Task: estimate the mBEEF result for Ge substituting for Sb in AuSnSb (F-43m) (1 in 8).
Answer: density of states within about 0.4 eV of the Fermi energy 0.395 states/eV per atom

Task: estimate the r²SCAN result for Cu3AuAg6 (C2) (remark: doubtful: the k-mesh, or the interpolation on it, may be too coarse).
Answer: density of states within about 0.4 eV of the Fermi energy 0.260 states/eV per atom

Task: estimate the v2-sregTM result for Cd incorporated on the Cu sublattice (Cd_{Cu}) (site 1 of 2) in AgCu2O4 (P-1) (12.5% Cd-doped).
Answer: density of states within about 0.4 eV of the Fermi energy 0.334 states/eV per atom

Task: estimate the r²SCAN result for a neutral Co-site vacancy (V_{Co}) in FeCo2PtNi4 (Pmmm) (32 atoms per supercell).
Answer: density of states within about 0.4 eV of the Fermi energy 0.761 states/eV per atom, degree of spin polarisation around E_F -63.13 %, net magnetic moment of the simulation cell (spin only) 38.84 μ_B and maximum local spin moment 3.150 μ_B

Q: What does HSEsol give for Ir2Cu3Al3 (P3m1)?
A: The density of states within about 0.4 eV of the Fermi energy is 0.285 states/eV per atom.

Task: estimate the AM05 result for VO (P4/nmm).
Answer: density of states within about 0.4 eV of the Fermi energy 0.780 states/eV per atom

Task: estimate the GGA-PBEsol result for Co3Cu3Te8 (R-3m).
Answer: density of states within about 0.4 eV of the Fermi energy 0.538 states/eV per atom

Q: What does HSE give for FeIr6Pt (P4/mmm)?
A: The density of states within about 0.4 eV of the Fermi energy is 0.707 states/eV per atom, the degree of spin polarisation around E_F is 4.35 % and the maximum local spin moment is 3.668 μ_B.